compound, symmetry, method, long-wavelength refractive index, ε_inf, real part of the complex refractive index at 589 nm, double refraction at long wavelengths, birefringence at a wavelength of 589 nm, direct optical absorption onset E_onset at 1 μm⁻¹ [eV]
triclinic (HCl)(Cl2), P-1, r2SCAN+rVV10 shifted to the HSE06 gap, 1.77, 3.13, 1.81, 0.580, 0.655, 4.27